Calculated properties

When SrAu3Ge2 (C2/m) is calculated with r2SCAN meta-GGA, the reflectance (λ = 450 nm) is 48 %, the reflectance (λ = 550 nm) is 56 %, the reflectance (λ = 633 nm) is 57 % and the reflectance (λ = 650 nm) is 57 %.

We ran r2SCAN meta-GGA on Ca2LuNbO6 (P21/c) and found that its E_form is -3.4 eV per atom.

We ran r2SCAN+rVV10 on Ca4LaY3Se8 (R-3m) and found that its real part of the relative permittivity at 633 nm is 0.59 and its absorptive part ε2 of the complex permittivity for 633 nm light is 1.9.

We ran r2SCAN+rVV10 on Rb8Au3Br4Cl (R-3m) and found that its atomic volume is 40 Å3/atom.

We ran r2SCAN shifted to the HSE06 gap+SOC on RbUO3Br (P21/m) and found that its n(589 nm) at 22° from the a axis is 1.86, its n(589 nm) at 36° from c is 1.91 and its b-axis refractive index at 589 nm is 2.01.

We ran r2SCAN meta-GGA on yttrium hexacyanocobaltate(III) (P6_3/mmc) and found that its electronic band gap at the r2SCAN level without SOC is 4.72 eV.

When CuAu4Zn2Sn (R-3m) is calculated with r2SCAN meta-GGA, the L* is 91, the CIELAB a* is 3, the CIE 1976 b* coordinate is 5 and the metric chroma C*ab is 6.

We ran r2SCAN+rVV10 on LaRuGeO (P4/nmm) and found that its C_abs/V of a small sphere in water (400–700 nm) is 13 μm²/μm³ and its C_abs/V of a small sphere in water (700–1350 nm) is 10 μm²/μm³.

When HfCo4Si2 (P42/mnm) is calculated with r2SCAN meta-GGA, the volume magnetization μ0M is 0.73 T and the P(EF) is -22 %.

When ordered Ba0.75Ca0.25Mg2 (R3m) is calculated with r2SCAN meta-GGA, the mean Ba Bader volume is 33.6 Å³, the mean Ca Bader volume is 19.7 Å³ and the mean Mg Bader volume is 33.9 Å³.

When Sr2ZnBi2 (Cmc2_1) is calculated with r2SCAN+rVV10, the atomic volume is 33 Å3/atom.

We ran r2SCAN meta-GGA on NiPdAs4 (P2_1/c) and found that its ρλ product along the least favorable axis is 46.5 ×10⁻¹⁶ Ω m².

When MgIrSi2 (Cmcm) is calculated with r2SCAN meta-GGA, the atomic volume is 15 Å3/atom.

We ran r2SCAN meta-GGA on Cu2NiSiS4 (Fmm2) and found that its mean Cu Bader volume is 13.2 Å³, its mean Ni Bader volume is 13.0 Å³, its mean Si Bader volume is 6.1 Å³ and its mean S Bader volume is 23.4 Å³.

We ran r2SCAN meta-GGA on Sc3Fe2Ge7 (Cmmm) and found that its atomic volume is 17 Å3/atom.

When La2Mg4CoRh (Amm2) is calculated with r2SCAN meta-GGA, the shear modulus of elasticity is 21.7 GPa, the E-modulus is 56.9 GPa, the Poisson ratio is 0.31, the calculated density is 4.82 g/cm3, the incompressibility K is 50.6 GPa and the universal anisotropy is 3.5.